DFT results

BaAg₂InSe₄ (I-42m, tetragonal), neutral barium vacancy (V_Ba), 32-atom cell by mBEEF (remark: doubtful: the average over energy may be far from the value at the Fermi level itself, and can even change the other way) => density of states within about 0.4 eV of the Fermi energy 0.292 states/eV per atom
Y2Rh2In (C2/m), Sc substituting for Y, 1 in 12 by r²SCAN+SOC => density of states within about 0.4 eV of the Fermi energy 0.605 states/eV per atom
La₃Rh₂ (R-3, rhombohedral), hafnium on the lanthanum site (Hf_La) (4-fold site), 1 in 18 by DFT (r2SCAN) => density of states within about 0.4 eV of the Fermi energy 0.796 states/eV per atom
Ba₄Ca₅ (I4/mmm, tetragonal), neutral interstitial calcium (Caᵢ), 27-atom cell by DFT (r2SCAN) => density of states within about 0.4 eV of the Fermi energy 1.479 states/eV per atom
Y2Cu3GaGe4 (C222), Li substituting for Cu (4-fold site), 1 in 9 by DFT (PBEsol) => density of states within about 0.4 eV of the Fermi energy 0.229 states/eV per atom
Cu₄Sn₃Bi (Pmm2, orthorhombic), cadmium on the bismuth site (Cd_Bi), 1 in 4 by DFT (PBEsol) => density of states within about 0.4 eV of the Fermi energy 0.335 states/eV per atom
CoMoP₂ (P6₃/mmc, hexagonal), neutral cobalt vacancy (V_Co), 32-atom cell by vdW-DF-C09 => density of states within about 0.4 eV of the Fermi energy 0.384 states/eV per atom
Mg₃Y₃Pt₂Cu (P31m, trigonal), neutral magnesium antisite on the yttrium site (Mg_Y), 27-atom cell by DFT (r2SCAN) => density of states within about 0.4 eV of the Fermi energy 0.648 states/eV per atom
PtIn₂ (Fm-3m, cubic), cadmium on the platinum site (Cd_Pt), 25% Cd by DFT (PBEsol) => density of states within about 0.4 eV of the Fermi energy 0.385 states/eV per atom
mitrofanovite Pt₃Te₄ (R-3m, rhombohedral), scandium on the platinum site (Sc_Pt) (next to 3 Pt and 3 Te), 1 in 12 by r²SCAN+SOC => density of states within about 0.4 eV of the Fermi energy 0.384 states/eV per atom
Co₈Ni (I4/mmm, tetragonal) by DFT (LDA) => density of states within about 0.4 eV of the Fermi energy 1.268 states/eV per atom, spin polarization ratio near the Fermi energy -47.27 %, maximum site-projected spin moment 1.589 μB
PuOsB₄ (Cmmm, orthorhombic) by DFT (r2SCAN) (remark: not the ground state) => density of states within about 0.4 eV of the Fermi energy 0.394 states/eV per atom, spin polarization ratio near the Fermi energy 54.70 %, maximum site-projected spin moment 4.333 μB
ScMnAsO (P4/nmm) by DFT (PBEsol) => density of states within about 0.4 eV of the Fermi energy 0.382 states/eV per atom, spin polarization ratio near the Fermi energy -22.94 %, maximum site-projected spin moment 1.688 μB
WPd₂ (I4/mmm, tetragonal), molybdenum on the tungsten site (Mo_W), 11.1% Mo by mBEEF (remark: doubtful) => density of states within about 0.4 eV of the Fermi energy 0.664 states/eV per atom
Sc5In2Al (Fmmm) by DFT (r2SCAN) => density of states within about 0.4 eV of the Fermi energy 1.083 states/eV per atom
MgRh₂ (Fd-3m, cubic), calcium on the magnesium site (Ca_Mg), 1 in 8 by HSE12s => density of states within about 0.4 eV of the Fermi energy 0.536 states/eV per atom
Fe₁₄ZnGe (Cmmm, orthorhombic) by DFT (PBEsol) => density of states within about 0.4 eV of the Fermi energy 0.923 states/eV per atom, spin polarization ratio near the Fermi energy 3.34 %, maximum site-projected spin moment 2.322 μB
Mg4Ag4Zn7Ga (Immm), middle pair by DFT (r2SCAN) => density of states within about 0.4 eV of the Fermi energy 0.277 states/eV per atom
L12 PtNi₃ (Pm-3m, cubic), aluminum on the platinum site (Al_Pt), 1 in 8 by DFT (r2SCAN) => density of states within about 0.4 eV of the Fermi energy 1.004 states/eV per atom, spin polarization ratio near the Fermi energy -66.64 %, total magnetization of the cell 20.26 μB, maximum site-projected spin moment 0.839 μB
AlB2-type yttrium diboride, niobium on the yttrium site (Nb_Y), 1 in 18 by hybrid DFT (HSE06) => density of states within about 0.4 eV of the Fermi energy 0.235 states/eV per atom
MgLaCuGa (F-43m, cubic), neutral lanthanum antisite on the magnesium site (La_Mg), 32-atom cell by optPBE-vdW => density of states within about 0.4 eV of the Fermi energy 0.502 states/eV per atom
ScAuSi (P-6m2, hexagonal), neutral scandium vacancy (V_Sc) (site 2 of 2), 24-atom cell by DFT (PBEsol) (remark: doubtful: the average over energy may be far from the value at the Fermi level itself, and can even change the other way) => density of states within about 0.4 eV of the Fermi energy 0.377 states/eV per atom
Pd2AuIn (P4/mmm), neutral C interstitial, 32-atom cell by HISS => density of states within about 0.4 eV of the Fermi energy 0.264 states/eV per atom
TiWCr₂N₂ (P4mm, tetragonal), sulfur on the nitrogen site (S_N) (next to 1 Cr, 1 Ti and 4 W), 1 in 8 by DFT (PBEsol) => density of states within about 0.4 eV of the Fermi energy 0.516 states/eV per atom
Pt4S3Se3Te2 (P1) by rVV10 => density of states within about 0.4 eV of the Fermi energy 0.347 states/eV per atom
Ca₂MnPd₉ (P4/mmm, tetragonal), neutral palladium vacancy (V_Pd) (site 3 of 4), 24-atom cell by DFT (r2SCAN) => density of states within about 0.4 eV of the Fermi energy 0.668 states/eV per atom, spin polarization ratio near the Fermi energy -10.70 %, total magnetization of the cell 10.52 μB, maximum site-projected spin moment 4.283 μB
Mg₁₄NiSn (P-6m2, hexagonal) by vdW-DF2 => density of states within about 0.4 eV of the Fermi energy 0.386 states/eV per atom
V₄MoCr₃ (Pmmm, orthorhombic), neutral chromium antisite on the molybdenum site (Cr_Mo), 32-atom cell by LDA (VWN) => density of states within about 0.4 eV of the Fermi energy 1.008 states/eV per atom
Si₆CSn₄Ge (P1, triclinic), antimony on the tin site (Sb_Sn) (site 2 of 4), 1 in 12 by DFT (PBEsol) => density of states within about 0.4 eV of the Fermi energy 0.179 states/eV per atom
NbRu₅NiAl₅ (I-4m2, tetragonal), neutral ruthenium vacancy (V_Ru) (next to 6 Al, 2 Nb and 6 Ru), 24-atom cell by DFT (PBEsol) => density of states within about 0.4 eV of the Fermi energy 0.392 states/eV per atom
AgZn₂Ga (R3m, rhombohedral), indium on the zinc site (In_Zn) (site 1 of 2), 5.56% In by DFT (r2SCAN) => density of states within about 0.4 eV of the Fermi energy 0.266 states/eV per atom
Au₂Ag₃ (I4/mmm, tetragonal), platinum on the silver site (Pt_Ag) (next to 4 Ag and 8 Au), 1 in 15 by DFT (r2SCAN) => density of states within about 0.4 eV of the Fermi energy 0.252 states/eV per atom